DFT results

PBEsol ΔSCF on r2SCAN+rVV10 geometries run on TiN(111) slab capped by a complete layer of NH in place of the next N plane, surface Ti atom (bonded to 6 N; 1.1 Å below the surface's top heavy atom; one of 12 alike) (remark: its lab check passed, but had no case like this; an idealized termination) finished: ΔEB(Ti 2p3/2) relative to the substrate line = 0.08 eV